Relaxed structures from a DFT study of the gas-phase protolysis TaF3I2 + HI → TaF2I3 + HF

They can include metastable forms and fragments. Learned potentials proposed many of the starting structures.

A free molecule (3 F, 2 I and 1 Ta atoms, singlet), relaxed in ωB97X-D3(BJ):
6
pbc="F F F"
Ta -0.118 0.012 -0.05
F 0.209 -1.333 -1.316
F -1.815 0.176 -0.771
F -0.578 1.371 1.158
I 1.904 1.405 -0.932
I 0.399 -1.631 1.911

A free molecule (2 F, 3 I and 1 Ta atoms, singlet), relaxed in ωB97X-D3(BJ):
6
pbc="F F F"
Ta 0.002 0.001 -0.001
F -0.098 -1.591 -0.987
F 0.101 1.589 0.991
I -2.599 0.181 -0.031
I 1.405 1.098 -1.907
I 1.189 -1.279 1.935
